DFT results

At the r²SCAN-D4//rev-vdW-DF2 level, gaseous ZnC7H14O in the saturated vapor over solid Zn4(C5H9O)4(Et)4 (C5H9O has SMILES [O-]CC1CCC1) (molecular solid crystallizing in I41/a, primitive cell containing 2 formula units) (remark: the same calculation in rev-vdW-DF2 missed its lab check on differences between like compounds; melting and decomposition are ignored; this method overstates metal-organics' vapor pressures, on average over tenfold) shows a mole fraction at T(P_vap = 1 Torr) of 0.00014.
At the r²SCAN-D4//rev-vdW-DF2 level, gaseous Fe2(C4H14NSi2)4 in the saturated vapor over solid Fe2(C4H14NSi2)4 (C4H14NSi2 has SMILES C[SiH](C)[N-][SiH](C)C) (molecular solid crystallizing in P1̄, primitive cell containing 1 formula unit) (remark: the same calculation in rev-vdW-DF2 missed its lab check on differences between like compounds; melting and decomposition are ignored; this method overstates metal-organics' vapor pressures, on average over tenfold; the crystal's bond lengths may be wrong, to judge by measurements) shows a mole fraction at T(P_vap = 1 Torr) of 0.94.